Simulation summary

* polar Pca2_1 Hf<sub>0.5</sub>Zr<sub>0.5</sub>O<sub>2</sub>(111) slab between the (0001) faces of two ruthenium electrodes shorted together, 6 cation planes thick, ordered alloy, hcp Ru strained to fit the film, abrupt single-domain model, polarization counted from cubic fluorite, with Mg in place of all the outermost cations and 1 O removed for each outermost cation at its top interface, polarized toward the top interface, at the interface that the polarization points toward: r²SCAN+rVV10 (remark: not checked against measurements; the film reconstructed here) out-of-plane separation Δz between the film's outermost cations and the electrode's terminating plane 2.63 Å, first-layer buckling of the electrode 0.20 Å, QTAIM charge per unit area on the closer half of the electrode -2.25 e/nm²
* shorted capacitor of polar (Pca21) Hf0.5Zr0.5O2 (001) on Ti-ended TiN(111) and under Pd(111), 8 cation planes thick, ordered alloy, rock-salt TiN and fcc Pd strained to fit the film, abrupt single-domain model, polarization counted from cubic fluorite, polarized toward the top interface, at the interface that the polarization points away from: r²SCAN+rVV10 (remark: not checked against measurements; the top electrode is strained by up to 5.4%) out-of-plane separation Δz between the film's outermost cations and the electrode's terminating plane 2.83 Å, first-layer buckling of the electrode 0.14 Å, QTAIM charge per unit area on the closer half of the electrode 6.34 e/nm², ⟨q<sub>Bader</sub>⟩ of the film's outermost O atoms -1.40 e, max. height of film O above the film's terminating cation layer 1.73 Å